{"compound": "Cu2O(100) (native Cu oxide model, 5.6 bridging OH/nm²) vs. a-SiO2 (4.1 OH/nm²)", "system": "initial uptake of HfCl4 after the inhibitor (dimethylamino)trimethylsilane (100 Pa; a layer with a one-molecule gap in each cell wherever it stays), precursor pressure of 10 Pa", "method": "transition-state theory on rev-vdW-DF2//r2SCAN+rVV10 (no better than guessing on published processes)", "remark": "this method missed its lab check on sticking probabilities; first steps on ideal surfaces, not a film's selectivity; one patch of a glass that a learned potential made; the limits are for a further step that takes 1 s or no time; the slab has a lower form; this approach missed its lab check on selectivity; uptake on SiO2 may be too high", "lower limit of log10 of the uptake rate on oxidized Cu over that on SiO2 at 250 °C": 1.1, "upper bound of the log10 uptake-rate ratio of oxidised Cu to SiO2 at 250 °C": 3.4}